compound & symmetry & system & functional & longest distance from Mn to its first shell of neighbours [Å] & mean transverse strain [%] \\
\hline
FeMnNb & Imma & uniaxially strained by -1% along [100] & r²SCAN & 2.378 & 0.339 \\